1. beta-trisilicon tetranitride (0001), t_film = 5.9 Å: HSE06@PBE calculated min. direct gap 3.574 eV; vs experimental value: bulk Si3N4 (γ, spinel, Fd-3m): band gap = 5.05 eV (direct)
2. rhombohedral SnCdS3 (R-3, No. 148): MACE-MPA-0 (machine-learned potential) bulk modulus B 62 GPa
3. tetragonal Pd2MoTiSi4 (P4/mmm, No. 123), neutral missing Ti atom (VTi), 32-atom simulation cell, with respect to the elemental phases: PET-MAD-S 1.6 (machine-learned potential) E_form 1.86 eV
4. orthorhombic Au3K2 (Immm, No. 71): r2SCAN DOS within ~0.2 eV of E_F 0.197 states/eV per atom